DFT results

[r²SCAN+rVV10] Bi3NbO8 (Pc): volume = 14.0 Å³/atom
[rev-vdW-DF2] ReOsC (P63mc): volume = 11.5 Å³/atom